Calculated properties

r²SCAN run on F-substituted Cl:Si(100)-(2×1) (3.4 F/nm² replacing Cl, originally one Cl per dimer atom), recoil ejection of SiF from the surface, recoil group: whole SiF, direction: outward normal, Si-Si bonds to surface: 3, depth of group's Si below highest atom: 1.93 Å, cell: 1.18 nm², temperature: 0 K (remark: this method missed its lab check on differences between elements' cohesive energies) finished: energy to remove a neutral SiF fragment to infinity without any relaxation = 6.31 eV
RPBE on r2SCAN geometries run on α-cristobalite SiO2(101) with 2.4 OSiMe3 and 2.4 OH per nm², recoil ejection of CH3 from the surface, T = 0 K, supercell area 1.63 nm², outward normal recoil of the whole CH₃ species, with its C atom 1.00 Å deeper than the topmost atom and 1 C–Si bond to the surface (remark: not checked against measurements) finished: energy to remove a neutral CH₃ fragment to infinity without any relaxation = 3.97 eV
r2SCAN+rVV10 on r2SCAN geometries run on β-Si3N4(0001) with 6.0 F and 6.0 NH per nm², recoil ejection of SiF from the surface, kick along the outward normal to the group SiF as a whole, which has 3 Si-N bonds to the surface and whose Si lies 1.28 Å below the highest atom, 1.50 nm² cell at 0 K (remark: not checked against measurements) finished: energy to remove a neutral SiF fragment to infinity without any relaxation = 13.46 eV
r2SCAN+rVV10 on r2SCAN geometries run on initially clean W(110) with 28.3 H atoms added per nm², recoil ejection of H from the surface, outermost H coordinated to 1 W of the surface, kicked straight out along the normal, lateral cell area 0.85 nm², 0 K (remark: the same calculation in r2SCAN missed its lab check on differences between elements' cohesive energies) finished: energy to remove a neutral H atom to infinity without relaxation = 2.51 eV